Task: estimate the DFT-PBEsol result for rhombohedral Sc2BiSe in R-3m, #166 (remark: without LO-TO splitting).
Answer: highest phonon wavenumber at q = 0 (without LO–TO splitting) 238 cm^-1

Task: estimate the DFT-HSE06 result for Nb in Fddd (+0.75% biaxial strain in the (010) plane) (remark: without LO-TO splitting).
Answer: highest phonon wavenumber at q = 0 (without LO–TO splitting) 218 cm^-1

Q: What does DFT-HSE06 give for cubic NiSi2 in Fm-3m, #225 (under biaxial strain of +2% in the (001) plane) (remark: without LO-TO splitting)?
A: The highest phonon wavenumber at q = 0 (without LO–TO splitting) is 370 cm^-1.

Q: What does DFT-PBEsol give for tetragonal ordered Si0.25Ge0.75O2 in P-4, #81 (under biaxial strain of -2.4% in the (001) plane) (remark: without LO-TO splitting)?
A: The highest phonon wavenumber at q = 0 (without LO–TO splitting) is 1010 cm^-1.